gaseous Nb(NtBu)(NEt2)2, name: (tert-butylimido)bis(diethylamido)niobium
functional: binary-encounter-Bethe (BEB) theory on Hartree-Fock orbitals with an ωB97M-V threshold
remark: not checked against measurements; Hartree-Fock's electronic state may differ from DFT's
total electron-impact ionization cross section at 50 eV: 40.4 Å²
total electron-impact ionization cross section at 70 eV: 43.0 Å²
total electron-impact ionization cross section at 100 eV: 42.0 Å²
total electron-impact ionization cross section at 200 eV: 33.4 Å²
total electron-impact ionization cross section at 500 eV: 19.6 Å²
total electron-impact ionization cross section at 1000 eV: 11.9 Å²

gaseous SiMe2(NMe2)2, name: bis(dimethylamino)dimethylsilane
functional: binary-encounter-Bethe (BEB) theory on Hartree-Fock orbitals with an ωB97M-V threshold
remark: not checked against measurements
total electron-impact ionization cross section at 50 eV: 22.8 Å²
total electron-impact ionization cross section at 70 eV: 24.3 Å²
total electron-impact ionization cross section at 100 eV: 23.6 Å²
total electron-impact ionization cross section at 200 eV: 18.7 Å²
total electron-impact ionization cross section at 500 eV: 10.9 Å²
total electron-impact ionization cross section at 1000 eV: 6.61 Å²

gaseous Ru(allyl)I(CO)2, name: (allyl)dicarbonyliodoruthenium
functional: binary-encounter-Bethe (BEB) theory on Hartree-Fock orbitals with an ωB97M-V threshold
remark: not checked against measurements; Hartree-Fock's electronic state may differ from DFT's
total electron-impact ionization cross section at 50 eV: 20.7 Å²
total electron-impact ionization cross section at 70 eV: 21.8 Å²
total electron-impact ionization cross section at 100 eV: 21.3 Å²
total electron-impact ionization cross section at 200 eV: 17.1 Å²
total electron-impact ionization cross section at 500 eV: 10.1 Å²
total electron-impact ionization cross section at 1000 eV: 6.18 Å²

gaseous ZnEt(NEt2), name: (diethylamido)(ethyl)zinc
functional: binary-encounter-Bethe (BEB) theory on Hartree-Fock orbitals with an ωB97M-V threshold
remark: not checked against measurements
total electron-impact ionization cross section at 50 eV: 20.1 Å²
total electron-impact ionization cross section at 70 eV: 21.4 Å²
total electron-impact ionization cross section at 100 eV: 21.0 Å²
total electron-impact ionization cross section at 200 eV: 17.0 Å²
total electron-impact ionization cross section at 500 eV: 10.3 Å²
total electron-impact ionization cross section at 1000 eV: 6.37 Å²

gaseous HfCpMe, name: (cyclopentadienyl)(methyl)hafnium
functional: binary-encounter-Bethe (BEB) theory on Hartree-Fock orbitals with an ωB97M-V threshold
remark: not checked against measurements; Hartree-Fock's electronic state may differ from DFT's; spin-contaminated
total electron-impact ionization cross section at 50 eV: 19.2 Å²
total electron-impact ionization cross section at 70 eV: 19.7 Å²
total electron-impact ionization cross section at 100 eV: 18.8 Å²
total electron-impact ionization cross section at 200 eV: 14.5 Å²
total electron-impact ionization cross section at 500 eV: 8.38 Å²
total electron-impact ionization cross section at 1000 eV: 5.05 Å²

gaseous PtMe3, name: trimethylplatinum
functional: binary-encounter-Bethe (BEB) theory on Hartree-Fock orbitals with an ωB97M-V threshold
remark: not checked against measurements; Hartree-Fock's electronic state may differ from DFT's
total electron-impact ionization cross section at 50 eV: 14.3 Å²
total electron-impact ionization cross section at 70 eV: 15.2 Å²
total electron-impact ionization cross section at 100 eV: 14.8 Å²
total electron-impact ionization cross section at 200 eV: 11.8 Å²
total electron-impact ionization cross section at 500 eV: 6.98 Å²
total electron-impact ionization cross section at 1000 eV: 4.24 Å²

gaseous IrCp(NMe3), name: (cyclopentadienyl)(trimethylamine)iridium
functional: binary-encounter-Bethe (BEB) theory on Hartree-Fock orbitals with an ωB97M-V threshold
remark: not checked against measurements; Hartree-Fock's electronic state may differ from DFT's
total electron-impact ionization cross section at 50 eV: 28.5 Å²
total electron-impact ionization cross section at 70 eV: 29.8 Å²
total electron-impact ionization cross section at 100 eV: 28.8 Å²
total electron-impact ionization cross section at 200 eV: 22.7 Å²
total electron-impact ionization cross section at 500 eV: 13.3 Å²
total electron-impact ionization cross section at 1000 eV: 8.06 Å²

gaseous Mo(iPrCp)H, name: hydrido(isopropylcyclopentadienyl)molybdenum
functional: binary-encounter-Bethe (BEB) theory on Hartree-Fock orbitals with an ωB97M-V threshold
remark: not checked against measurements; Hartree-Fock's electronic state may differ from DFT's; a ground state's spin is unsure
total electron-impact ionization cross section at 50 eV: 23.0 Å²
total electron-impact ionization cross section at 70 eV: 24.2 Å²
total electron-impact ionization cross section at 100 eV: 23.5 Å²
total electron-impact ionization cross section at 200 eV: 18.5 Å²
total electron-impact ionization cross section at 500 eV: 10.9 Å²
total electron-impact ionization cross section at 1000 eV: 6.57 Å²

gaseous BaS, name: barium monosulfide
functional: binary-encounter-Bethe (BEB) theory on Hartree-Fock orbitals with an ωB97M-V threshold
remark: not checked against measurements; too low, as an outer core shell is left out
total electron-impact ionization cross section at 50 eV: 14.3 Å²
total electron-impact ionization cross section at 70 eV: 13.0 Å²
total electron-impact ionization cross section at 100 eV: 11.2 Å²
total electron-impact ionization cross section at 200 eV: 7.50 Å²
total electron-impact ionization cross section at 500 eV: 3.89 Å²
total electron-impact ionization cross section at 1000 eV: 2.24 Å²

gaseous YCp3, name: tris(cyclopentadienyl)yttrium
functional: binary-encounter-Bethe (BEB) theory on Hartree-Fock orbitals with an ωB97M-V threshold
remark: not checked against measurements; Hartree-Fock's electronic state may differ from DFT's
total electron-impact ionization cross section at 50 eV: 34.9 Å²
total electron-impact ionization cross section at 70 eV: 36.7 Å²
total electron-impact ionization cross section at 100 eV: 35.5 Å²
total electron-impact ionization cross section at 200 eV: 28.0 Å²
total electron-impact ionization cross section at 500 eV: 16.3 Å²
total electron-impact ionization cross section at 1000 eV: 9.89 Å²

gaseous AlH(OiPr), name: hydrido(isopropoxo)aluminium
functional: binary-encounter-Bethe (BEB) theory on Hartree-Fock orbitals with an ωB97M-V threshold
remark: not checked against measurements
total electron-impact ionization cross section at 50 eV: 12.2 Å²
total electron-impact ionization cross section at 70 eV: 12.8 Å²
total electron-impact ionization cross section at 100 eV: 12.4 Å²
total electron-impact ionization cross section at 200 eV: 9.79 Å²
total electron-impact ionization cross section at 500 eV: 5.71 Å²
total electron-impact ionization cross section at 1000 eV: 3.46 Å²

gaseous TiF(NMe2), name: (dimethylamido)fluorotitanium
functional: binary-encounter-Bethe (BEB) theory on Hartree-Fock orbitals with an ωB97M-V threshold
remark: not checked against measurements; Hartree-Fock's electronic state may differ from DFT's
total electron-impact ionization cross section at 50 eV: 11.0 Å²
total electron-impact ionization cross section at 70 eV: 12.0 Å²
total electron-impact ionization cross section at 100 eV: 11.9 Å²
total electron-impact ionization cross section at 200 eV: 9.90 Å²
total electron-impact ionization cross section at 500 eV: 6.03 Å²
total electron-impact ionization cross section at 1000 eV: 3.72 Å²